Calculations on Ti₂CSb₂ (space group R3̄m) with r2SCAN+rVV10 yield a transport spin polarization (negative if minority spins dominate) of 0.0 %, a v_F (rms) of 6.65 10⁵ m/s, a lowest plasma frequency ω_p along any direction of 0.96 eV, a ρλ product of 15.4 10⁻¹⁶ Ω m², a ρλ figure of merit along the optimum axis of 10.5 10⁻¹⁶ Ω m² and a worst-axis ρλ product of 210.4 10⁻¹⁶ Ω m².

Calculations on B2 TiOs with isotropic Eliashberg theory in r2SCAN yield an isotropic Eliashberg T_c (r2SCAN) of 0.0 K. When it is measured, the superconducting temperature is 0.46 K (B2).

Calculations on actinium trihydride (space group P6₃/m) with r2SCAN yield a D_calc of 5.25 g cm⁻³, an E_compound − E_competing phases of 111 meV per atom and a cohesive energy (E_coh) of 3.20 eV/atom.

Calculations on boron nitride (space group P6₃/mmc) with r2SCAN yield an electronic dielectric constant of 3.70, a lowest optical phonon frequency ω_opt(Γ) of 40 cm^-1, a max. Gamma-point phonon frequency (incl. LO/TO splitting) of 1618 cm^-1 and an average polar-mode frequency ⟨ω⟩ of 1246 cm^-1. Experiment gives it an electronic permittivity of 4.95 (hexagonal, in the basal plane, 300 K).

With Boltzmann equation in PET-MAD, on a structure that the potential relaxed and DFT didn't, we obtain for La2HgS2Br4 (space group C2/m) (temperature: 300) a wave-like tunneling fraction of κ_L at 300 K from the Boltzmann transport equation with a machine learning potential of 6 %, a MLIP-BTE ratio of four-phonon to total scattering for heat-conducting modes at T = 300 K of 9 % and a Λ_50 at 300 K (phonon BTE, MLIP) of 16.9 nm.

Calculations on iron tetraphosphide (space group P2₁/c) with r2SCAN, of the electrons alone yield an optical refractive index of 4.168 and an optical birefringence of 0.217.

Calculations on enargite-type copper thiophosphate with r2SCAN+rVV10 yield a heat of formation of -0.38 eV/atom.

Calculations on LaRuH₄ (space group Cmcm) with r2SCAN+rVV10 yield a D_calc of 6.65 g cm⁻³, an E_compound − E_competing phases of -17 meV per atom, a cohesive energy (E_coh) of 3.93 eV/atom and a total density of states (TDOS) at E_F of 0.22 per eV per atom.

With r2SCAN, we obtain for ScAuSi (space group P6̄m2) a net magnetization of 0.00 μ_B/atom.

With r2SCAN with independent particles and HSE06's gap, at long wavelengths, we obtain for InSn₂SbO₈ (space group C2/m) (gap: HSE06, wavelength: 589, thickness: 500) a static refractive index in the independent-particle approximation of 1.94 and a static birefringence Δn (IPA) of 0.077.

Calculations on Hf2Nb3 (space group R-3m) with PBE yield a heat of formation of 0.09 eV/atom.

Calculations on K₃Cd₄As₄ (space group I4/mmm) with r2SCAN yield a transport spin polarization (negative if minority spins dominate) of 0.0 %, a lowest plasma frequency ω_p along any direction of 0.56 eV, a max. eigenvalue of the ω_p tensor of 1.92 eV, a ρλ product of 63.7 10⁻¹⁶ Ω m², a ρλ figure of merit along the optimum axis of 44.2 10⁻¹⁶ Ω m² and a worst-axis ρλ product of 544.7 10⁻¹⁶ Ω m².

Calculations on AgMgInCl₆ (space group P312) with HSE06 yield a calculated E_g^dir of 3.96 eV.

Calculations on K₄ZnBi₂ (space group R3̄m) with r2SCAN+rVV10 yield a heat of formation of -0.46 eV/atom.

Calculations on Mg₆Ir₇Al₁₆ (space group Fm3̄m) with r2SCAN yield an atomic volume of 15.9 Å^3/atom.

With r2SCAN, we obtain for Na₂Pb₂O₅ (space group Cmcm) (temperature: 300) a lattice contribution to the thermal conductivity at 300 K, maximized over direction (Boltzmann equation, r2SCAN functional) of 6.83 W/(m K), a r2SCAN-BTE orientationally averaged lattice thermal conductivity at 300 K in the isotopically pure limit of 3.57 W/(m K), a four-phonon scattering fraction for heat-carrying modes at 300 K from the Boltzmann transport equation with r2SCAN of 13 %, a phonon mean free path at which the normalized cumulative κ_L reaches 0.5 (BTE with r2SCAN, T = 300 K) of 10.9 nm, a κ_ph,a (300 K, r2SCAN BTE) of 6.83 W/(m K) and a r2SCAN lattice thermal conductivity κ_L in the b direction at 300 K from the phonon Boltzmann equation of 1.59 W/(m K).

Calculations on SrICl (space group Pnma) (temperature: 300) with Boltzmann equation in PET-MAD, on a structure that the potential relaxed and DFT didn't yield a wave-like tunneling fraction of κ_L at 300 K from the Boltzmann transport equation with a machine learning potential of 15 %, a MLIP-BTE ratio of four-phonon to total scattering for heat-conducting modes at T = 300 K of 11 % and a Λ_50 at 300 K (phonon BTE, MLIP) of 7.8 nm.

With r2SCAN+rVV10, we obtain for NaCl-type barium selenide a heat of formation of -2.40 eV/atom. Measurements on it find a formation enthalpy of -89 kcal/mol (298.15 K).

With phonons alone in PBEsol, at 300 K, we obtain for Nb₃Os (space group Fm3̄m) an electronic mean free path ℓ at T = 300 K of 15.8 nm.

Calculations on Au₈PbSi (space group P4̄2m) with r2SCAN yield a heat of formation of 0.13 eV/atom.

Calculations on LiPdSn₄ (space group I4/mcm) with r2SCAN yield a heat of formation of -0.24 eV/atom.

With r2SCAN, we obtain for Pd₃ZnSb₈ (space group R3̄) a planar-surface α_s of 37 %, a localized surface plasmon resonance quality factor −ε_1/ε_2 at 633 nm of 0.00, a reflectance at 633 nm of 61 % and a daylight transmittance at a film thickness of 10 nm of 13 %.

With r2SCAN, we obtain for RbCuF₆ (space group R3̄) a heat of formation of -1.63 eV/atom.

With r2SCAN+rVV10, we obtain for Sr₃Sc₂O₅I₂ (space group I2₁3) an electron effective mass m* of 0.40 m_e.

Calculations on ScZr2C (space group P63/mmc) with r2SCAN yield a largest atom-resolved magnetic moment of 0.44 Bohr magnetons, a net magnetization of 0.00 T, a magnitude of the spin polarisation P at the Fermi energy of 0.0 % and an energy change from FM to the most stable non-FM ordering of -5.9 meV per magnetic atom.

With r2SCAN, we obtain for CaIn2N2 (space group P63/mmc) a net magnetization of 0.00 μ_B/atom.

With at 0 K, r2SCAN, we obtain for SbB₃O₆ (space group C2) a largest clamped electro-optic coefficient of 6.38 pm/V, a maximum n³r (clamped) of 38.3 pm/V and a n³r^S/ε in the optimum orientation (ε ∥ applied field) of 3.77 pm/V.

With r2SCAN, we obtain for CrB-type ThIr an atomic volume of 23.4 Å^3/atom.

With AMSET (r2SCAN's bands fitted to HSE06's, with spin-orbit coupling), we obtain for InTiTaO₆ (space group P4₂nm) (temperature: 300, bands: hse06, carriers: holes, doping: 19) an AMSET-calculated hole mobility μ_h at 300 K of 24 cm²/Vs, an AMSET hole mobility along the second-best axis at 300 K of 26 cm²/Vs, a relative contribution of polar optical phonons to hole scattering in the pure crystal at 300 K of 98 %, an intrinsic hole–polar-phonon scattering rate at 300 K of 38.9 per ps, a μ_h (p = 10¹⁹ cm⁻³, 300 K, AMSET) of 27 cm²/Vs and a p-type conductivity at p = 10¹⁹ cm⁻³ and 300 K (AMSET) of 44 S/cm.

With PBEsol, we obtain for KMg₂Zn₂P₃ (space group R3̄m) a D_calc of 3.06 g cm⁻³.

With r2SCAN+rVV10, we obtain for Pb₂GeTeSe₂ (space group P3m1) an atomic volume of 28.4 Å^3/atom.

With r2SCAN+rVV10, we obtain for TaSiC2 (space group P3m1) a heat of formation of -0.33 eV/atom.